Simulation summary

Calculations on the ligand detachment step Ir(hfac)* → Ir* + hfac* on Ir(100), with hfac remaining adsorbed (hfac: hexafluoroacetylacetonate) with RPBE//rev-vdW-DF2 (remark: this method puts whole depositions too far uphill) yield a reaction energy with each species adsorbed separately of -0.31 eV.
With harmonic transition-state theory on RPBE//rev-vdW-DF2, we obtain for Si<sub>2</sub>Cl<sub>6</sub>* → 2 SiCl<sub>3</sub>* over Si-terminated Mo<sub>3</sub>Si(110) bearing 3.0 PF<sub>3</sub> per nm² (1.35 nm² cell) (remark: the layer rearranges into a higher form than its reference, and a lower one may exist; any barrier to entering the layer is left out; only an estimate, as no saddle converged; may be too fast, as any rise to the separated fragments isn't counted) a log10 of the reactive sticking coefficient at 300 °C, neglecting site blocking by the layer of -30.8.
With ωB97M-V/SMD//B3LYP-D4, we obtain for the aqueous-phase reaction of OH⁻ with Si(OH)<sub>3</sub>-SiH<sub>2</sub>F (Si cluster model) that breaks the Si-Si bond (3 further explicit waters, etchant at 1 mol/L, associative path) (remark: this method missed its lab check) an electronic energy of the post-reaction complex with respect to the separated reactants of -208.7 kJ/mol.
With r2SCAN meta-GGA, we obtain for an Y atom occupying an Ru site in amorphous Ru<sub>50</sub>Ti<sub>50</sub> (mean over sites) (remark: a learned potential made the glass) a q<sub>Bader</sub>(Y) of 1.22 e, a volume of the Bader basin of Y of 14.8 Å3, a local moment on the Y atom of 0 Bohr magnetons and a nearest-neighbour distance from Y of 2.67 Å.
With r2SCAN-D4//ωB97X-D3(BJ), we obtain for the gas-phase dissociation VCp(OH) → V(OH) + Cp (remark: not checked against measurements) a bond strength (BDE, 0 K) of 4.45 eV.
Calculations on the reaction WF<sub>5</sub>(NiPr<sub>2</sub>)(g) → WF<sub>5</sub>(g) + NiPr<sub>2</sub>(g) with PBE0-D3(BJ)//ωB97X-D3(BJ) (remark: not checked against measurements) yield a bond strength (BDE, 0 K) of 2.97 eV.
Calculations on the reaction Hf(N(CH3)2)3(NH2)* → Hf(HN(CH3)2)(N(CH3)2)2(NH)* on Hf/N-terminated HfN(100) with harmonic transition-state theory on RPBE//rev-vdW-DF2 yield a 200 °C forward rate constant, log10(k/s⁻¹) of -1.1, a 300 °C forward rate constant, log10(k/s⁻¹) of 1.4, a 400 °C forward rate constant, log10(k/s⁻¹) of 3.2 and a log10 of the reverse rate constant in s⁻¹ at 300 °C of 4.5.
Calculations on the reaction [Ce(C<sub>4</sub>H<sub>5</sub>O<sub>6</sub>)(H<sub>2</sub>O)<sub>6</sub>]²⁺ ⇌ [Ce(C<sub>4</sub>H<sub>4</sub>O<sub>6</sub>)(H<sub>2</sub>O)<sub>6</sub>]⁺ + H⁺ in aqueous solution (ligand, in any protonation state: L-tartrate) with ωB97M-V/C-PCM//B3LYP-D4 with no outer waters and a literature proton hydration energy (remark: the same calculation in ωB97M-V/SMD missed its lab check) yield a dissociation constant (pKa, 25 °C) of -5.7.
Calculations on the decomposition of TiF<sub>4</sub>* into TiF<sub>3</sub>* and F* over Si-terminated C54 TiSi<sub>2</sub>(111) with N(CH<sub>3</sub>)<sub>2</sub> preadsorbed at 3.7 × 10¹⁴ cm⁻² (1.36 nm² cell) with rev-vdW-DF2 (remark: this method missed its lab check on clean surfaces' barriers; the saddle has no imaginary mode on a rigid slab; the surface itself rearranges; the layer rearranges into a higher form than its reference, and a lower one may exist) yield an energy barrier for the surface reaction from the adsorbed initial state of 0.39 eV, a transition-state level on the energy profile, with the gas-phase reactant as zero of 0.03 eV and a change in apparent activation energy relative to the clean surface, both measured from the gas phase of 0.08 eV.
With ωB97M-V/SMD//B3LYP-D4 with no outer waters, we obtain for [Cu(C<sub>10</sub>H<sub>12</sub>N<sub>2</sub>O<sub>8</sub>)(OH)]³⁻(aq) (distorted octahedral, doublet, ligand bound by 2 amine N and 3 carboxyl O; ligand, in any protonation state: ethylenediaminetetraacetate) an IAO partial charge of Cu of 1.36 e, an intrinsic atomic orbital charge on the ethylenediaminetetraacetate ligand of -3.56 e, a hydroxo ligand charge q(OH) from IAO population analysis of -0.81 e, a highest IAO charge on any H atom of 0.358 e and a net spin population (α − β) on Cu of 0.74.
Calculations on the etch step *GaF2 + HF(g) → *GaF2-F + H (on 1 As), where F is shared with Ga (HF splitting its H-F bond; once the site has reacted with 2 HF) on bare GaAs(110) (1.35 nm² cell) with r2SCAN+rVV10 yield a Δμ<sub>⊥</sub> per cell (initial surface → adsorbed products, outward positive) of 0.00 e Å.
Calculations on the reaction cyclo[CH2CH2CH2CHCHCH]* → chd* + H* on Si/Ti-terminated Ti5Si3(0001) (chd: 1,3-cyclohexadiene) with RPBE//rev-vdW-DF2 (remark: the program warned about an electronic state) yield an energy barrier for the surface reaction from the adsorbed initial state of 0.89 eV.